Compound; Space group; Theory; Remark; Hole mass (harmonic mean over directions) [m_e]
CsKLiSb; P2₁/m, No. 11; AM05; doubtful; 1.779